Computed values

aqueous [WO(OH)3(H2O)2], octahedral, doublet by B3LYP-D4/C-PCM with 12 explicit outer waters → mean W=O distance 1.732 Å, W–O(H) bond length (avg.) 1.990 Å, d_avg(W–OH₂) 2.268 Å, mean count of donated hydrogen bonds to outer-sphere water 7, mean count of accepted hydrogen bonds from outer-sphere water 5.5